DD-r2SCAN run on monoclinic InGaZnO4 [P2/m, monoclinic], nitrogen–tin defect pair (N_O–Sn_In), with cation ordering, the In site having 6 O at 2.19 Å on average and the O site 1 Ga + 3 In at 2.15 Å on average, spin moment 1 μB at charge +3 and 2 μB at charge +2, metastable form taken at charge +2 (remark: it has rearranged away from the named sites; one charge is never the lowest (negative U); the pair isn't bound at some charges; one vibration describes it poorly; such values missed their lab check) finished: SHR in charge state +3, from the geometry of charge state +2 = 59, ħω_eff, charge state q = +3, along the +3/+2 configuration coordinate = 22 meV, ħω_eff, charge state q = +2, along the +3/+2 configuration coordinate = 19 meV, emission FWHM at 0 K for hole capture in charge state +2 = 0.42 eV
PBEsol ΔSCF on HSE06 geometries run on GaN/Si3N4 heterostructure formed on the polar surfaces of GaN, N atom (bonded to 2 Si at 1.63 to 1.65 Å with an angle of 118°; 2.8 Å from the defect's centre; 3.5 Å into the amorphous Si3N4 from the interface at the Ga face (0001) of GaN) at an N vacancy (charge 0; spin moment 1 μB; 5.1 Å into the amorphous Si3N4 from the interface at the Ga face (0001) of GaN) in a stack (remark: atoms' shifts narrowly missed their lab check; one small model of the interface; includes a wider rearrangement of the stack; atoms move off their sites; a lower structure may be missing; includes this model's interface dipole) finished: N 1s core-level shift in the initial-state approximation, relative to the average for atoms inside the GaN in the absence of the defect = -2.34 eV, core-hole screening term in the nitrogen 1s photoemission shift from the mean line inside the GaN before the defect is introduced = 0.56 eV
r2SCAN+rVV10 run on single-layer α-In2Se3-structured Ga2SSe2 with atomic planes S/Ga/Se/Ga/Se from the bottom up, polar phase with the 4-coordinated metal on the bottom, coherent switching at fixed cell from the state with the 4-fold metal below and 6-fold above, s: path length over all atoms (remark: not checked against measurements) finished: vertical position of the middle anion relative to the mean of the two metal heights (positive up) at s = 2.27 Å = -0.03 angstrom, vertical position of the middle anion relative to the mean of the two metal heights (positive up) at s = 2.58 Å = -0.10 angstrom, vertical position of the middle anion relative to the mean of the two metal heights (positive up) at s = 2.89 Å = -0.15 angstrom, vertical position of the middle anion relative to the mean of the two metal heights (positive up) at s = 3.31 Å = -0.24 angstrom, vertical position of the middle anion relative to the mean of the two metal heights (positive up) at s = 3.64 Å = -0.30 angstrom, vertical position of the middle anion relative to the mean of the two metal heights (positive up) at s = 3.96 Å = -0.33 angstrom
r2SCAN+rVV10 run on a-SiC:H with 42 at.% H (modeled as Si40C44H60), reaction Si-C + H2S → Si-SH + H-C of one molecule with one Si-C bond, 1.89 Å bond (low-product choice), Si attacked with 4 C neighbours, leaving C with 1 H and 3 Si neighbours at 84°, 113° and 116° to the bond (remark: the glass is a bond-switching model; the highest of 2 saddles; rough, as the saddle's unstable mode wasn't resolved) finished: ZPE correction to the barrier measured from the separated reactants (free gas and empty glass) = 0.06 eV